When NiAs-type MgS [P63/mmc] is calculated with PET-OMAD-S (machine-learned potential), the bulk elastic modulus is 67 GPa. When MgS (Fm-3m) is measured, the bulk modulus is 78.9 GPa.

We ran DFT (PBEsol) on InP [P63/mmc] and found that its bulk elastic modulus is 82 GPa. Experimentally, InP (cubic, F-43m) has a bulk modulus of 71 GPa.

When TaWSn2S8 [P3m1] (on the lattice of TaWV2S8) is calculated with r2SCAN+D3(BJ), the bulk elastic modulus is 82 GPa.

When LuY5Bi6 [C2/m] is calculated with PET-OMAD-S (machine-learned potential), the bulk elastic modulus is 56 GPa.

When CdH2 [Pbcn] is calculated with r2SCAN meta-GGA, the bulk elastic modulus is 57 GPa.

We ran MACE-MPA-0 (machine-learned potential) on ordered ScSe0.2S0.8 [R-3m] and found that its bulk elastic modulus is 93 GPa.

We ran r2SCAN meta-GGA on ordered Ba0.8Ca0.2O [I4/m] (on the lattice of Sr4CaO5) and found that its bulk elastic modulus is 126 GPa.

When VCr2AlB4 [Pmmm] is calculated with r2SCAN meta-GGA, the bulk elastic modulus is 261 GPa.

When Ag2Cu3PdSn2 [Pm] is calculated with PET-OMat-S (machine-learned potential), the bulk elastic modulus is 95 GPa.

We ran EAM (force field) on Ti6PdPt [Pm-3] and found that its bulk elastic modulus is 128 GPa.

We ran PET-OMAD-S (machine-learned potential) on RbKHgSb [P-3m1] and found that its bulk elastic modulus is 15 GPa.

We ran PET-OMat-S (machine-learned potential) on Nb2WSi3C6 [P3m1] and found that its bulk elastic modulus is 195 GPa.

When HfIr [P4/mmm] is calculated with DFT (PBEsol), the bulk elastic modulus is 227 GPa.

We ran PET-OMAD-S (machine-learned potential) on W9Nb2 [C2/m] and found that its bulk elastic modulus is 268 GPa.

We ran optB88-vdW on AuPbSb [F-43m] (on the lattice of AuSnSb) and found that its bulk elastic modulus is 74 GPa.

When Pt3Cu3Ga2 [Pmmm] (on the lattice of Ag3Cu3Ga2) is calculated with PET-OMat-S (machine-learned potential), the bulk elastic modulus is 113 GPa.

We ran DFT (PBEsol) on VFeCo6 [P-6m2] (remark: doubtful) and found that its bulk elastic modulus is 153 GPa.

When CuInSbS4 [Imma] is calculated with r2SCAN meta-GGA, the bulk elastic modulus is 76 GPa.

We ran MACE-MPA-0 (machine-learned potential) on RbKLi2Cd2Te4 [C222] and found that its bulk elastic modulus is 16 GPa.

When K2Na2PoTe [P4/nmm] is calculated with PET-MAD-S 1.6+D3(BJ) (machine-learned potential), the bulk elastic modulus is 19 GPa.

We ran vdW-DF3-opt1 on RbAlAsH [P63mc] and found that its bulk elastic modulus is 37 GPa.

We ran PET-OMat-S (machine-learned potential) on Be2Zn5S5Se2 [R3m] and found that its bulk elastic modulus is 69 GPa.

When Zr3IrCoNiAl3 [P-62c] is calculated with SevenNet-0 (machine-learned potential), the bulk elastic modulus is 139 GPa.

We ran HISS on TaPd2Au [I4/mmm] and found that its bulk elastic modulus is 230 GPa.